Computed values

HfSi3C4 [P3m1]; DFT (PBEsol); harmonic mean of the directional hole effective masses: 0.370 m_e